r2SCAN meta-GGA gives a (100)-oriented surface of SnNi2Co2Mn2Ge (Pmmm) a surface energy γ of 1.74 J/m2.
r2SCAN meta-GGA predicts that LiPt2Al4 (R-3m) has a theoretical density of 7.85 g/cm³, a signed distance to the hull of all other phases (positive above) of -1 meV atom⁻¹, an atomization energy per atom of 4.84 eV atom⁻¹ and a density of states at the Fermi energy of 0.31 per eV per atom.
r2SCAN meta-GGA predicts that Pt2IrNi3 (P3m1) has a theoretical density of 15.92 g/cm³, a signed distance to the hull of all other phases (positive above) of 83 meV atom⁻¹, an atomization energy per atom of 5.42 eV atom⁻¹ and a density of states at the Fermi energy of 0.72 per eV per atom.
HSEsol predicts that InLa3O6 (R-3) has a ΔHf of -3.11 eV atom⁻¹.
r²SCAN+U predicts that MgNiTi2O6 (R3) has a volume of 10.2 Å³/atom.
r²SCAN+rVV10 gives Sn3HgAg7GdTe4Se8 (P1) a bulk modulus K of 36 GPa.
HSE06 hybrid DFT gives NaSr2Y2Ge2O12As (I41/acd) a net spin moment of 0.00 μB per atom.
r2SCAN meta-GGA predicts that magnesium orthotitanate (Mg2TiO4) (Pnma) has a calculated lowest direct bandgap of 4.97 eV.
r2SCAN meta-GGA gives Ru2Mo14Nb4B20H (P1) (non-spin-polarized) a ΔHf of -0.50 eV atom⁻¹.
the study of a defect (r²SCAN, along one configuration coordinate) gives As on Se's site in YAgSe2 (Pnma) a FWHM of the defect emission band at room temperature of 0.32 eV and a Huang–Rhys parameter S of the defect center of 15.8.
r2SCAN meta-GGA gives Ta2ZrSi2C2 (R-3m) a ΔHf of -0.52 eV atom⁻¹.
r2SCAN meta-GGA predicts that a (110)-oriented surface of Al2Cu3 (Cmcm) has a surface energy γ of 1.43 J/m2.
r²SCAN+U predicts that a (010)-oriented surface of CdIr5NiMgB2 (Cmmm) (non-spin-polarized) has a surface energy γ of 1.86 J/m2.
r2SCAN meta-GGA predicts that a (010)-oriented surface of alpha-bismuth oxide (P21/c) has a surface energy γ of 0.29 J/m2.
r²SCAN+rVV10 gives SrIn2P2 (P63/mmc) a modulus of rigidity (G) of 38 GPa and a Young's modulus of 94 GPa.
r²SCAN+rVV10 predicts that InBS3 (R-3c) has a ΔHf of -0.56 eV atom⁻¹.
r2SCAN meta-GGA gives a (113)-oriented surface of TiGeSi (Fdd2) (remark: on the second side of (113), next to Si and Ti) a r2SCAN final-state (FS) energy of H2 split into neighbouring adsorbates of -0.31 eV.
r2SCAN meta-GGA gives Rb3Ba70B24O72P23 (P-3m1) a ΔHf of -2.46 eV atom⁻¹.
r2SCAN meta-GGA gives Hf15MoC16 (R-3m) a modulus of rigidity (G) of 197 GPa and a Young's modulus of 469 GPa.
r2SCAN meta-GGA gives NaLa2Th2Pa (P-3m1) a theoretical density of 8.38 g/cm³, a signed distance to the hull of all other phases (positive above) of 91 meV atom⁻¹, an atomization energy per atom of 4.44 eV atom⁻¹ and a density of states at the Fermi energy of 1.10 per eV per atom.
HSE06 hybrid DFT predicts that Cs2Mg2RhSb3O12 (P-4) has a calculated Eg of 3.12 eV.
r²SCAN+rVV10 predicts that PrAgTe2 (P-421m) has a Wulff shape elongation of 1, a particle flatness (Wulff model) of 1.17, a Wulff area fraction of the main facet family of 33 %, a surface energy weighted by Wulff facet area fractions of 0.55 J/m2, a formation energy at a particle size of 5 nm of -0.935 eV atom⁻¹ and a sphericity of the equilibrium crystal shape of 0.95.
r2SCAN meta-GGA predicts that GaMo3Si5 (Fdd2) has a theoretical density of 6.72 g/cm³, a signed distance to the hull of all other phases (positive above) of 69 meV atom⁻¹, an atomization energy per atom of 5.14 eV atom⁻¹ and a density of states at the Fermi energy of 0.48 per eV per atom.
r2SCAN meta-GGA gives a (01-15)-oriented surface of ReTaO6 (R3) a surface energy γ of 0.84 J/m2.
r2SCAN meta-GGA gives Hf7Nb42Ge23 (Pm) a ΔHf of -0.42 eV atom⁻¹.
HSE06 hybrid DFT gives Nd3NS3 (Pnma) (remark: 4f levels left out) a calculated Eg of 2.02 eV.
r2SCAN meta-GGA predicts that a (001)-oriented surface of Hf6N (Pmma) has a surface energy γ of 2.07 J/m2.
DFT (PBEsol) predicts that a (100)-oriented surface of half-Heusler SnCoTa (non-spin-polarized) has a surface energy γ of 2.51 J/m2.
r2SCAN meta-GGA predicts that Ni12TaGe3 (P4/mmm) has a ΔHf of -0.27 eV atom⁻¹.
DFT (PBEsol) gives PdSi9 (R-3m) a modulus of rigidity (G) of 49 GPa and a Young's modulus of 127 GPa.
r2SCAN meta-GGA gives KBa2NbO6 (Pnma) a bulk modulus K of 58 GPa.
r²SCAN+U+rVV10 predicts that the (100) surface of Rb2Cu3O4 (C2/m) has a surface energy γ of 0.28 J/m2.